Computed values

Within mBEEF, a free-standing 2D crystal of tin platinum selenide SnPt₂Se₆ [P3̄1m] (1L nanosheet) is found to have a conduction-band effective mass of 0.74 m_e.
A sheet of SnGeS2Se2 [P21/m] (4 layers) was studied in HSE06 (remark: doubtful), where its conduction-band effective mass equals 0.32 m_e.
Within PBEsol, ordered In₀.₂Ga₀.₆Al₀.₂P [Imm2] is found to have a conduction-band effective mass of 0.27 m_e.
Within HISS, a free-standing 2D crystal of Sn₃S₅Se [P31m] (1L nanosheet) is found to have a conduction-band effective mass of 0.34 m_e.
MnKSbI₆ [P312] was studied in PBEsol (remark: doubtful), where its conduction-band effective mass equals 2.15 m_e.
B₄P₃N [Imm2] was studied in rev-vdW-DF2 (remark: doubtful: the gap is so narrow that the bands may be inverted), where its conduction-band effective mass equals 0.39 m_e.
A free-standing 2D crystal of ordered MoS₀.₆Se₁.₄ [Cm] (1L nanosheet) was studied in rVV10, where its conduction-band effective mass equals 0.55 m_e.
MgCdSn2O6 [R3] was studied in PBEsol+D3, where its conduction-band effective mass equals 0.23 m_e.
Hf2Pt2S3Se5 [Cm] was studied in rVV10 (remark: doubtful), where its conduction-band effective mass equals 0.32 m_e.
Within r²SCAN, the sodium actinium lead selenide NaAcPb₂Se₄ [I4̄m2] is found to have a conduction-band effective mass of 0.28 m_e.
Within PBEsol, Cu2HgSiS2Se2 [Fmm2] is found to have a conduction-band effective mass of 0.10 m_e.
AsSeCl [C2/m] was studied in LDA (remark: doubtful), where its conduction-band effective mass equals 0.53 m_e.
Within PBEsol, ordered AlP₀.₇₅As₀.₂₅ [P3m1] is found to have a conduction-band effective mass of 0.33 m_e.
zinc silicon phosphide [C2] was studied in HSE06, where its conduction-band effective mass equals 0.48 m_e. Experimentally, ZnSiP2 (I-42d) has an electron mass of 0.4 m_e (single crystal).
the magnesium beryllium nickel oxide Mg₃Be₃NiO₈ [C2/m] was studied in HSE12 (remark: doubtful), where its conduction-band effective mass equals 0.87 m_e.
the lead cadmium sulfide Pb₄CdS₅ [Immm] was studied in r²SCAN, where its conduction-band effective mass equals 0.23 m_e.
Within TASK, Ba₂CN₂Br₂ [C2/m] is found to have a conduction-band effective mass of 1.59 m_e.
Within r2SCAN+D4, Cs2CaCl2I2 [I4/mmm] is found to have a conduction-band effective mass of 0.83 m_e.
Within LDA, ordered Cd₀.₆₂₅Hg₀.₃₇₅O [P1] is found to have a conduction-band effective mass of 2.73 m_e.
Within HISS, a free-standing 2D crystal of ordered Hf₀.₇₅Ti₀.₂₅S₀.₇₅Se₁.₂₅ [Pm] (1L nanosheet) is found to have a conduction-band effective mass of 0.41 m_e.
Within HSE06, ordered YCd₀.₅Mg₀.₂₅Zn₀.₂₅AsO [I4̄2m] is found to have a conduction-band effective mass of 1.15 m_e.
Within HISS, the calcium sulfide Ca₆S₅ [C2/m] (remark: doubtful) is found to have a conduction-band effective mass of 0.58 m_e.
Rh₃CoAs₄P₄ [P1] was studied in optPBE-vdW (remark: doubtful), where its conduction-band effective mass equals 1.04 m_e.
A free-standing 2D crystal of MnC₂O₆ [R3̄] (1L nanosheet) was studied in rVV10, where its conduction-band effective mass equals 1.23 m_e.